* Mo3W4 (I4mm): DFT (r2SCAN) (remark: doubtful: it includes the strain energy of another functional's geometry) formation energy from the elements 0.4 eV per atom
* Al3Co3Ni2 (P4mm): MACE-MPA-0 (machine-learned potential) formation energy from the elements -0.2 eV per atom
* ordered Ba0.5Ca0.5SnO3 (P4/mmm): DFT-PBE formation energy from the elements -2.0 eV per atom
* O6SbTaZn (F-43m): SevenNet-0+D3(BJ) (machine-learned potential) formation energy from the elements -1.7 eV per atom
* K2MoO6Ru (P4/mmm): DFT (r2SCAN) formation energy from the elements -1.8 eV per atom
* CdPb4S5 (P-6m2): DFT-PBEsol formation energy from the elements -0.4 eV per atom
* Cd2Cu2N (P4/mmm): DFT (LDA) formation energy from the elements 0.3 eV per atom
* TiSi3C4 (P3m1): DFT-PBE (remark: doubtful: it includes the strain energy of another functional's geometry) formation energy from the elements -0.2 eV per atom
* Ge3Si2Sn (Cc): DFT-PBE formation energy from the elements 0.1 eV per atom
* Cd2MgS2Se (P3m1): PET-OMAD-S (machine-learned potential) formation energy from the elements -0.9 eV per atom
* CN3Ta4 (Cmmm): SevenNet-0 (machine-learned potential) formation energy from the elements -0.9 eV per atom
* BaO6PbZr2 (Pmm2): RPBE (remark: doubtful: it includes the strain energy of another functional's geometry) formation energy from the elements -2.9 eV per atom
* NiAg2Cu4 (I4mm): DFT-PBE (remark: doubtful: it includes the strain energy of another functional's geometry) formation energy from the elements 0.1 eV per atom
* zirconium monosilicide (ZrSi) (Cmcm): PET-MAD-S 1.6 (machine-learned potential) formation energy from the elements -0.6 eV per atom; vs expt.: ZrSi (phase not stated): formation enthalpy = -35.4 kcal/mol (298 K)
* CuReS2Se2 (P3m1): PET-OMat-S (machine-learned potential) (remark: doubtful: it includes the strain energy of another functional's geometry) formation energy from the elements 0.1 eV per atom
* CsLi2Sb (Fm-3m): SCAN formation energy from the elements -0.4 eV per atom